DFT results

Task: estimate the r²SCAN+rVV10 result for C$_{2}$Te (R$\bar{3}$m).
Answer: mean atomic volume 18.5 A^3/atom

Q: What does hybrid DFT (HSE06) give for ZnCoS$_{2}$ (P$\bar{4}$m2)?
A: The computed direct band gap is 3.19 eV.